Q: What does r²SCAN + spin-orbit coupling give for 6H-zinc(II) selenide?
A: The spin splitting ΔEVB is 0.00 meV and the conduction-band spin splitting is 0.00 meV.